Calculated properties

Task: estimate the phonons alone in r2SCAN, at 300 K result for molybdenum monocarbide (I41md) (spin-orbit: if heavy).
Answer: electron-phonon resistivity ρe-ph at room temperature 23.30 μΩ·cm and conduction-electron mean free path at room temperature calculated with r2SCAN plus any correction for spin-orbit interaction 22.3 nm
Experimentally, MoC (fcc, Fm-3m) has a resistivity of 49 μΩ cm.

Q: What does phonons alone in r2SCAN, at 300 K give for YBC5 (Amm2) (spin-orbit: if heavy)?
A: The electron-phonon resistivity ρe-ph at room temperature is 25.66 μΩ·cm and the conduction-electron mean free path at room temperature calculated with r2SCAN plus any correction for spin-orbit interaction is 13.6 nm.

Task: estimate the phonons alone in r2SCAN, at 300 K result for ScTiN2 (P4/mmm) (spin-orbit: if heavy).
Answer: electron-phonon resistivity ρe-ph at room temperature 18.52 μΩ·cm and conduction-electron mean free path at room temperature calculated with r2SCAN plus any correction for spin-orbit interaction 5.9 nm

Q: What does phonons alone in PBEsol, with the spins held in order, at 300 K give for CoNi (Pmma)?
A: The electron-phonon resistivity ρe-ph at room temperature is 2.21 μΩ·cm and the phonon-limited electron mean free path at room temperature is 61.7 nm.
Experimentally, CoNi (Fm-3m) has a resistivity of 24 μΩ cm (298 K).